Computed values

compound, system, theory, remark, O 1s core-level binding energy shift relative to the O average in the defect-free film [eV]
amorphous InGaZnO4 of low density (4.75 g/cm³), "O atom (neighbours Ga at 1.82 Å (which has 4 O), Zn at 1.92 Å (4 O), In at 2.14 Å (6 O); 3.97 Å from the defect) at interstitial H (charge -1; as H on metal; nearest metals Zn at 1.7 Å, In at 1.8 Å, Zn at 2.9 Å, In at 3.2 Å and Ga at 3.3 Å)", r2SCAN ΔSCF, "not checked against measurements; a learned potential made the glass; usually not the lowest form at this charge; without the cell's charged background, about 0.2 eV higher per unit of positive charge", -0.60